{"formula": "hexagonal BN", "case": "Si_B defect, at the measured lattice, charge 0, spin 1/2, about C3v symmetry, nucleus: B with 3 N at 1.45 Å, 4.05 Å from the atom with the most spin, mean of 3 alike", "xc": "DD-PBE0 on HSE06 geometries", "a_iso(¹¹B) [MHz]": -0.11, "¹¹B anisotropic hyperfine constant b (A∥ = a + 2b) [MHz]": 0.46, "nuclear quadrupole coupling constant of ¹¹B [MHz]": 3.74, "spin-up minus spin-down electron count in the atom's Voronoi cell [electrons]": 0.001}